r²SCAN+U predicts that FeBiRa<sub>2</sub>O<sub>6</sub> (No. 225) has a density of states effective mass for electrons of 0.20 mₑ, an effective density of states at the conduction band edge at room temperature of 2.2e+18 cm⁻³, a splitting between the lowest CB and the next like-spin CB of 1.50 eV, a hole mass of 0.71 mₑ, a density-of-states mass m<sub>d</sub>* for holes of 1.8 mₑ and a 300 K effective density of valence-band states N<sub>V</sub> of 6e+19 cm⁻³. r²SCAN+U gives Ni(NO3)2 (R-3) a density of states effective mass for electrons of 14 mₑ, an effective density of states at the conduction band edge at room temperature of 1.3e+21 cm⁻³, a splitting between the lowest CB and the next like-spin CB of 0.00 eV, an E<sub>CBM</sub>(opposite spin) − E<sub>CBM</sub> of 0.06 eV, a hole mass of 4.0 mₑ and a density-of-states mass m<sub>d</sub>* for holes of 2.5 mₑ.